{"formula": "HgZnTe2", "sg": "R3m", "xc": "r2SCAN", "remark": "without LO-TO splitting", "highest phonon wavenumber at q = 0 (without LO–TO splitting) [cm^-1]": 170}